DFT results

When (CH₄)(S₈) (P2, monoclinic) is calculated with HSE06, the calculated smallest valence-to-conduction band separation at the same k-point is 3.05 eV.
We ran r²SCAN+rVV10 on Ba1 O7 W2 (P3̄, trigonal) and found that its shear modulus μ is 48 GPa and its modulus of elasticity in tension is 120 GPa.
When Sc2VO5 (Cmc21) is calculated with r²SCAN+rVV10, the formation enthalpy is -3.39 eV/atom.
We ran r2SCAN on a neutral N monovacancy in As1 N50 Ta29 (Amm2, orthorhombic) (N-rich chemical potentials) and found that its ΔE_f is 0.76 eV.